DFT results

Compound	Symmetry	Theory	Result
AlCuRu	P4/nmm, no. 129	SevenNet-0 (machine-learned potential)	C$_{44}$ 66.19 GPa; polycrystalline Poisson's ratio ν (Hill average) 0.375; polycrystalline longitudinal sound velocity 5.551 km/s; polycrystalline shear wave velocity 2.486 km/s; Debye temperature from elastic constants 353.4 K
InCuZnZr	F$\bar{4}$3m, no. 216	HSE06	C$_{44}$ 51.66 GPa; polycrystalline Poisson's ratio ν (Hill average) 0.336; polycrystalline longitudinal sound velocity 4.459 km/s; polycrystalline shear wave velocity 2.216 km/s; Debye temperature from elastic constants 286.4 K
InCu$_2$Mg$_3$	P4/mmm, no. 123	MACE-MPA-0 (machine-learned potential)	C$_{44}$ 27.43 GPa; polycrystalline Poisson's ratio ν (Hill average) 0.296; polycrystalline longitudinal sound velocity 4.076 km/s; polycrystalline shear wave velocity 2.195 km/s; Debye temperature from elastic constants 277.9 K
SrNiCu2	R3m	PET-OMat-S (machine-learned potential)	C$_{44}$ 12.98 GPa; polycrystalline Poisson's ratio ν (Hill average) 0.308; polycrystalline longitudinal sound velocity 4.033 km/s; polycrystalline shear wave velocity 2.125 km/s; Debye temperature from elastic constants 263.1 K
Pd$_3$Ca$_2$As	R$\bar{3}$m, no. 166	SevenNet-l3i5 (machine-learned potential)	C$_{44}$ 20.32 GPa; polycrystalline Poisson's ratio ν (Hill average) 0.360; polycrystalline longitudinal sound velocity 4.383 km/s; polycrystalline shear wave velocity 2.048 km/s; Debye temperature from elastic constants 256.0 K
Ni$_2$VSi$_3$	P$\bar{4}$m2, no. 115	SevenNet-l3i5 (machine-learned potential)	C$_{44}$ 51.86 GPa; polycrystalline Poisson's ratio ν (Hill average) 0.392; polycrystalline longitudinal sound velocity 6.681 km/s; polycrystalline shear wave velocity 2.811 km/s; Debye temperature from elastic constants 399.6 K
Al$_{10}$TaNb	P312, no. 149	PET-OMat-S (machine-learned potential)	C$_{44}$ 92.37 GPa; polycrystalline Poisson's ratio ν (Hill average) 0.208; polycrystalline longitudinal sound velocity 6.737 km/s; polycrystalline shear wave velocity 4.089 km/s; Debye temperature from elastic constants 530.5 K
Rh$_5$Mg	R32, no. 155	PET-OMat-S (machine-learned potential)	C$_{44}$ 58.49 GPa; polycrystalline Poisson's ratio ν (Hill average) 0.312; polycrystalline longitudinal sound velocity 5.336 km/s; polycrystalline shear wave velocity 2.789 km/s; Debye temperature from elastic constants 381.9 K
CuAg$_2$SbSe$_4$	I$\bar{4}$, no. 82	PET-MAD-S 1.6 (machine-learned potential)	C$_{44}$ 16.04 GPa; polycrystalline Poisson's ratio ν (Hill average) 0.391; polycrystalline longitudinal sound velocity 3.426 km/s; polycrystalline shear wave velocity 1.449 km/s; Debye temperature from elastic constants 165.0 K
Al$_2$Ga$_3$BAs$_6$	P3m1, no. 156	GFN1-xTB (tight binding)	C$_{44}$ 27.00 GPa; polycrystalline Poisson's ratio ν (Hill average) 0.313; empirically predicted hardness H$_V$ 4.566 GPa; polycrystalline longitudinal sound velocity 4.866 km/s; polycrystalline shear wave velocity 2.541 km/s; Debye temperature from elastic constants 304.9 K
AlCuNiTi	F$\bar{4}$3m, no. 216	HSE06	C$_{44}$ 108.1 GPa; polycrystalline Poisson's ratio ν (Hill average) 0.306; polycrystalline longitudinal sound velocity 6.362 km/s; polycrystalline shear wave velocity 3.366 km/s; Debye temperature from elastic constants 477.0 K
Cd$_2$SiTe$_4$	I$\bar{4}$2m, no. 121	PET-MAD-S 1.6+D3(BJ) (machine-learned potential)	C$_{44}$ 19.56 GPa; polycrystalline Poisson's ratio ν (Hill average) 0.316; polycrystalline longitudinal sound velocity 2.822 km/s; polycrystalline shear wave velocity 1.464 km/s; Debye temperature from elastic constants 150.8 K
Cu$_2$BeI$_4$	I$\bar{4}$2m, no. 121	MACE-MPA-0 (machine-learned potential)	C$_{44}$ 16.77 GPa; polycrystalline Poisson's ratio ν (Hill average) 0.273; polycrystalline longitudinal sound velocity 2.756 km/s; polycrystalline shear wave velocity 1.540 km/s; Debye temperature from elastic constants 163.1 K
Ga$_2$PtPdCa	I$\bar{4}$m2, no. 119	PET-OMat-S (machine-learned potential)	C$_{44}$ 36.41 GPa; polycrystalline Poisson's ratio ν (Hill average) 0.369; polycrystalline longitudinal sound velocity 3.654 km/s; polycrystalline shear wave velocity 1.665 km/s; Debye temperature from elastic constants 208.9 K
Ti$_3$PtTa$_2$	R$\bar{3}$m, no. 166	EAM (force field)	C$_{44}$ 41.56 GPa; polycrystalline Poisson's ratio ν (Hill average) 0.362; polycrystalline longitudinal sound velocity 4.435 km/s; polycrystalline shear wave velocity 2.062 km/s; Debye temperature from elastic constants 264.5 K
In$_5$AlNi$_2$Ru$_4$	I4/mmm, no. 139	MACE-MPA-0 (machine-learned potential)	C$_{44}$ 74.68 GPa; polycrystalline Poisson's ratio ν (Hill average) 0.307; polycrystalline longitudinal sound velocity 4.834 km/s; polycrystalline shear wave velocity 2.549 km/s; Debye temperature from elastic constants 337.0 K
TiMgK$_2$Te$_4$	I$\bar{4}$2m, no. 121	PET-OMAD-S (machine-learned potential)	C$_{44}$ 9.71 GPa; polycrystalline Poisson's ratio ν (Hill average) 0.268; polycrystalline longitudinal sound velocity 2.829 km/s; polycrystalline shear wave velocity 1.593 km/s; Debye temperature from elastic constants 165.7 K
NiRhP	F$\bar{4}$3m, no. 216	SOGGA	C$_{44}$ 65.63 GPa; free-carrier plasma energy averaged over all directions 5.627 eV; bulk resistivity × MFP, directional mean 10.34 10⁻¹⁶ Ω m²; polycrystalline Poisson's ratio ν (Hill average) 0.363; polycrystalline longitudinal sound velocity 6.283 km/s; polycrystalline shear wave velocity 2.915 km/s
PdBaSb	P$\bar{6}$m2, no. 187	PET-OMat-S (machine-learned potential)	C$_{44}$ 18.46 GPa; polycrystalline Poisson's ratio ν (Hill average) 0.342; polycrystalline longitudinal sound velocity 3.309 km/s; polycrystalline shear wave velocity 1.621 km/s; Debye temperature from elastic constants 173.2 K
ScBaSiF	P4/nmm, no. 129	PET-MAD-S 1.6 (machine-learned potential)	C$_{44}$ 21.51 GPa; polycrystalline Poisson's ratio ν (Hill average) 0.269; polycrystalline longitudinal sound velocity 4.601 km/s; polycrystalline shear wave velocity 2.586 km/s; Debye temperature from elastic constants 291.1 K
AlFe$_2$Si$_2$	P$\bar{3}$m1, no. 164	MACE-MPA-0 (machine-learned potential)	C$_{44}$ 49.25 GPa; polycrystalline Poisson's ratio ν (Hill average) 0.319; polycrystalline longitudinal sound velocity 7.352 km/s; polycrystalline shear wave velocity 3.789 km/s; Debye temperature from elastic constants 543.5 K
Cd$_2$Ni$_3$W	P4/mmm, no. 123	SevenNet-0 (machine-learned potential)	C$_{44}$ 51.36 GPa; polycrystalline Poisson's ratio ν (Hill average) 0.371; polycrystalline longitudinal sound velocity 4.166 km/s; polycrystalline shear wave velocity 1.887 km/s; Debye temperature from elastic constants 259.5 K
Ni$_2$Ti$_2$GeSi	R3m, no. 160	PET-OMat-S (machine-learned potential)	C$_{44}$ 83.82 GPa; polycrystalline Poisson's ratio ν (Hill average) 0.259; polycrystalline longitudinal sound velocity 6.705 km/s; polycrystalline shear wave velocity 3.822 km/s; Debye temperature from elastic constants 515.2 K
ZnLi$_2$GeTe$_4$	I$\bar{4}$, no. 82	PET-OMat-S (machine-learned potential)	C$_{44}$ 18.45 GPa; polycrystalline Poisson's ratio ν (Hill average) 0.283; polycrystalline longitudinal sound velocity 3.109 km/s; polycrystalline shear wave velocity 1.710 km/s; Debye temperature from elastic constants 181.2 K
CdLaMg$_2$P$_3$	P6$_3$/mmc, no. 194	PET-MAD-S 1.6 (machine-learned potential)	C$_{44}$ 27.42 GPa; polycrystalline Poisson's ratio ν (Hill average) 0.256; polycrystalline longitudinal sound velocity 5.192 km/s; polycrystalline shear wave velocity 2.974 km/s; Debye temperature from elastic constants 341.0 K
HgKTlTe	F$\bar{4}$3m, no. 216	PBEsol	C$_{44}$ 3.86 GPa; polycrystalline Poisson's ratio ν (Hill average) 0.406; polycrystalline longitudinal sound velocity 1.982 km/s; polycrystalline shear wave velocity 0.789 km/s; Debye temperature from elastic constants 83.96 K
ZnHg$_2$Cd$_2$S$_5$	R3m, no. 160	PET-OMat-S (machine-learned potential)	C$_{44}$ 16.35 GPa; polycrystalline Poisson's ratio ν (Hill average) 0.346; polycrystalline longitudinal sound velocity 3.729 km/s; polycrystalline shear wave velocity 1.809 km/s; Debye temperature from elastic constants 206.3 K
W$_2$V$_3$	R$\bar{3}$m, no. 166	PET-OMAD-S (machine-learned potential)	C$_{44}$ 59.09 GPa; polycrystalline Poisson's ratio ν (Hill average) 0.394; polycrystalline longitudinal sound velocity 4.773 km/s; polycrystalline shear wave velocity 1.997 km/s; Debye temperature from elastic constants 278.8 K
Hg$_5$S$_3$Te$_2$	I$\bar{4}$m2, no. 119	PBEsol	C$_{44}$ 19.11 GPa; polycrystalline Poisson's ratio ν (Hill average) 0.376; polycrystalline longitudinal sound velocity 2.994 km/s; polycrystalline shear wave velocity 1.334 km/s; Debye temperature from elastic constants 146.3 K
Ga4AlSb2As3	R3m	PET-OMat-S (machine-learned potential)	C$_{44}$ 29.47 GPa; polycrystalline Poisson's ratio ν (Hill average) 0.248; empirically predicted hardness H$_V$ 4.792 GPa; polycrystalline longitudinal sound velocity 4.407 km/s; polycrystalline shear wave velocity 2.551 km/s; Debye temperature from elastic constants 283.2 K
ZnAuRuZr	I$\bar{4}$m2, no. 119	MACE-MPA-0 (machine-learned potential)	C$_{44}$ 53.19 GPa; polycrystalline Poisson's ratio ν (Hill average) 0.371; polycrystalline longitudinal sound velocity 4.507 km/s; polycrystalline shear wave velocity 2.043 km/s; Debye temperature from elastic constants 268.1 K
Ga$_4$PAs$_2$Sb	R3m, no. 160	PET-OMat-S (machine-learned potential)	C$_{44}$ 32.01 GPa; polycrystalline Poisson's ratio ν (Hill average) 0.238; empirically predicted hardness H$_V$ 5.331 GPa; polycrystalline longitudinal sound velocity 4.574 km/s; polycrystalline shear wave velocity 2.680 km/s; Debye temperature from elastic constants 304.4 K